{"compound": "YCuSe2", "space_group": "C2/m", "method": "DFT (r2SCAN)", "mean electron effective mass [m_e]": 0.91}
{"compound": "ZnTi4", "space_group": "I4/mmm, no. 139", "method": "HSEsol", "remark": "doubtful: it relaxed to a cell whose proportions differ from the given one's by over 8%", "bulk modulus [GPa]": 129}
{"compound": "PdRb2H2", "space_group": "I4/mmm, no. 139", "method": "DFT (r2SCAN)", "mean electronic relative permittivity": 4.536, "long-wavelength refractive index (mean over directions)": 2.130}
{"compound": "LaFClI", "space_group": "R3m, no. 160", "method": "PET-MAD-S 1.6+D3(BJ) (machine-learned potential)", "bulk modulus [GPa]": 27}
{"compound": "NbHfSi2C4", "space_group": "P3m1, no. 156", "system": "-2.25% biaxial strain parallel to (0001)", "method": "hybrid DFT (HSE06)", "lowest optical phonon at the zone centre (negative if imaginary) [cm⁻¹]": 28.66}
{"compound": "NbCaNO2", "space_group": "P4mm, no. 99", "method": "DFT (PBEsol)", "bulk modulus [GPa]": 101}
{"compound": "SrPb3O4", "space_group": "I4mm", "method": "r²SCAN+rVV10", "highest zone-centre vibration of the computed cell [cm⁻¹]": 473.9}
{"compound": "Hf7ZrAl4", "space_group": "Cm", "method": "BEEF-vdW", "density of states within about 0.4 eV of the Fermi level [states/eV per atom]": 0.712, "energy of mixing from Zr2Al and Hf2Al in the P-62m structure [meV/atom]": 2.711}